{"formula": "one strontium atom on an unsupported, defect-free monolayer of 1H-NbS2", "xc": "r2SCAN+rVV10 on rev-vdW-DF2 geometries", "remark": "this method missed its lab check; noisy, as this method makes the sheet falsely magnetic", "E_bind at the most favourable binding site, free-atom reference, positive when bound [eV]": 5.32, "transition-state energy relative to the isolated atom, for passage through the sheet [eV]": 1.21}
{"formula": "aluminium", "sg": "Fm-3m, No. 225", "case": "interstitial N paired with Cu substituting for Al, supercell size: 108 sites", "xc": "PBEsol on rescaled r2SCAN geometries", "remark": "not checked against measurements; takes r2SCAN's k-mesh correction, which is too large for this functional; may not be converged with the k-mesh", "binding energy E_b in the most energetically favorable arrangement identified (positive values indicate attraction) [eV]": 0.036}
{"formula": "iridium", "sg": "Fm-3m, No. 225", "case": "interstitial H paired with Al substituting for Ir, supercell of 108 sites, pair distance 3.31 Å, 3 shared host neighbours, H with 6 neighbouring Ir", "xc": "RPBE on rescaled r2SCAN geometries", "remark": "not checked against measurements", "binding energy (positive for attraction) [eV]": 0.058}
{"formula": "single Ir atom on freestanding monolayer 1H-WSe2 with an O_Se substitutional defect in the upper face", "xc": "rev-vdW-DF2 on r2SCAN+rVV10 geometries", "remark": "the same calculation in r2SCAN+rVV10 missed its lab check", "E_bind at the most favourable binding site, free-atom reference, positive when bound [eV]": 3.23, "lowest-energy-site energy with respect to an adatom on the pristine monolayer [eV]": -0.40}